Calculated properties

CuI (space group F-43m), under uniaxial tension along [110], all other stress components relaxed
functional: DFT (PBEsol)
remark: not checked against measurements; in r2SCAN an instability sets in before the peak
engineering tensile strain at peak stress: 20 %

CoSi (space group P213), B20 structure, [111] uniaxial tensile loading, lateral stresses relaxed to zero
functional: DFT (PBEsol)
remark: not checked against measurements
engineering tensile strain at peak stress: 25 %

NbC (space group Fm-3m), under uniaxial tension along [110], all other stress components relaxed
functional: r2SCAN meta-GGA
remark: not checked against measurements; in r2SCAN an instability sets in before the peak
engineering tensile strain at peak stress: 40 %

Mo3Si (space group Pm-3n), Cr3Si prototype, [100] tensile loading, all other stresses zero
functional: r2SCAN meta-GGA
remark: not checked against measurements; in r2SCAN an instability sets in before the peak
engineering tensile strain at peak stress: 32.5 %